Computed values

The reaction [C4H10O3Si]H* + MoCl5 → [C4H10O3Si]MoCl4* + HCl at a full inhibitor layer of butyltrihydroxysilane (bound by Si(nBu)(OH)3 + NH2* → SiC4H11O3* + NH3; 3.4 per nm²) on amorphous Si3N4 with 4.3 NH2 and 4.3 NH per nm² (1.16 nm² cell) was studied in r2SCAN+rVV10 (remark: not checked against measurements; from a constrained structure, not a true saddle; its edge-sharing tetrahedra may be unusually reactive; one patch of a glass that a learned potential made; the slab has a lower form), where its saddle-point energy relative to the isolated reactants equals 0.28 eV.
Within transition-state theory on r2SCAN+rVV10, the reaction O-H* + Ru(EtCp)(dmpd) → O-Ru(dmpd)* + EtCpH (Ru(EtCp)(dmpd) = (2,4-dimethylpentadienyl)(ethylcyclopentadienyl)ruthenium) on methylated amorphous SiO2 (a model of SiOCH), with 2.8 Si-CH3 and 1.4 OH per nm² (1.45 nm² cell, gas at 10 Pa) (remark: this method missed its lab check on sticking probabilities; one patch of a glass that a learned potential made; the slab may have a lower form) is found to have a lg(r$_{net}$ / s⁻¹) per site, competing pathways excluded, T = 250 °C of -13.4, a lg(r$_{net}$ / s⁻¹) per site, competing pathways excluded, T = 350 °C of -10.7 and a lg(r$_{net}$ / s⁻¹) per site, competing pathways excluded, T = 450 °C of -8.8.
The reaction O-[C3H9Si]* + MoO2Cl2 → O-MoO2Cl* + [C3H9Si]Cl at a full inhibitor layer of (dimethylamino)trimethylsilane (bound by SiMe3(NMe2) + H* → SiC3H9* + C2H7N; 3.1 per nm²) on hydroxylated monoclinic HfO2(-111), with 2.3 terminal OH and 2.3 bridging OH per nm² (1.31 nm² cell, gas at 10 Pa) was studied in transition-state theory on rev-vdW-DF2//r2SCAN+rVV10 (remark: not checked against measurements; an unconfirmed saddle; with estimated vibrations), where its Arrhenius parameter E$_a$ for the rate constant from the adsorbed state at 400 °C equals 0.95 eV, its log10 of the rate constant from the adsorbed state in s⁻¹ at 400 °C equals 3.7, its log10 of the backward rate constant (s⁻¹) at 400 °C equals 1.3 and its log10 of the reaction probability per surface collision at 400 °C equals -11.7.
Within r2SCAN+rVV10, the reaction Ru(tmm)(CO)3 → Ru(tmm)(CO)2* + CO* (Ru(tmm)(CO)3 = tricarbonyl(trimethylenemethane)ruthenium) at a full inhibitor layer of aniline (bound by aniline → C6H6N* + ½ H2; 3.7 per nm²), less one molecule per cell, on bare Cu(110) (1.08 nm² cell) (remark: not checked against measurements; the inhibitors move aside, over an unknown barrier; the top may be a constrained point on the way into the layer) is found to have a saddle-point energy relative to the isolated reactants of -0.07 eV, a reaction barrier from the adsorbed state of 0.73 eV and a shift of the transition-state energy by the inhibitor, inhibited less uninhibited surface, each at its best site of 1.98 eV.
Within optB88-vdW//r2SCAN+rVV10, MoO2Cl2 adsorbed on a full inhibitor layer of aniline (bound by aniline → C6H6N* + ½ H2; 3.5 per nm²) on W(110)-(2×1)-O (0.5 ML, threefold hollow sites) (1.70 nm² cell) (remark: not checked against measurements) is found to have an adsorption energy for molecular (undissociated) adsorption, negative if favorable of -0.46 eV.
Within transition-state theory on r2SCAN+rVV10, RuO4 adsorbed on a full inhibitor layer of 1-octanethiol (bound by OctSH → C8H17S* + ½ H2; 5.6 per nm²), less one molecule per cell, on bare TiN(100) (1.78 nm² cell) (remark: not checked against measurements; the reference layer relaxed to a lower form; with estimated vibrations) is found to have an Arrhenius desorption activation energy of the intact molecule at 250 °C of 5.78 eV, a log10(ν$_{des}$ / s⁻¹) for desorption of the intact molecule at 250 °C of 17.8, a log10(k$_{des}$/s⁻¹) for molecular desorption at 150 °C of -51.1, a log10(k$_{des}$/s⁻¹) for molecular desorption at 250 °C of -37.9 and a log10(k$_{des}$/s⁻¹) for molecular desorption at 350 °C of -29.0.
Within transition-state theory on rev-vdW-DF2//r2SCAN+rVV10, the reaction [C2H5O]* + Ru(PhEt)(Et-chd) → [C2H5O]Ru(PhEt)* + Et-chd (Ru(PhEt)(Et-chd) = (1-ethyl-1,4-cyclohexadiene)(ethylbenzene)ruthenium) at a full inhibitor layer of ethanol (bound by EtOH → C2H5O* + ½ H2; 5.7 per nm²) on bare Ru(0001) (1.57 nm² cell, gas at 10 Pa) (remark: not checked against measurements; from a constrained structure, not a true saddle; the products lie above the transition state; with estimated vibrations) is found to have a log10 of the reaction probability per surface collision at 250 °C of -27.3.
The initial uptake of (cyclopentadienyl)tris(dimethylamido)hafnium with no inhibitor on partially OH-terminated Si(100)-(2×1) (one OH plus one H per dimer, every OH on the same side of the row) relative to amorphous SiO$_2$ with 4.1 OH per nm² (precursor at 10 Pa) was studied in transition-state theory on ωB97M-V//r2SCAN+rVV10 (no better than guessing on published processes) (remark: r2SCAN+rVV10 missed its lab check on sticking probabilities; first steps on ideal surfaces, not a film's selectivity; one patch of a glass that a learned potential made; the slab has a lower form; this approach missed its lab check on selectivity), where its base-10 logarithm of the ratio of the uptake rate on hydroxylated Si to that on SiO$_2$ at 150 °C equals 0.0, its base-10 logarithm of the ratio of the uptake rate on hydroxylated Si to that on SiO$_2$ at 250 °C equals 0.0 and its base-10 logarithm of the ratio of the uptake rate on hydroxylated Si to that on SiO$_2$ at 350 °C equals -0.2.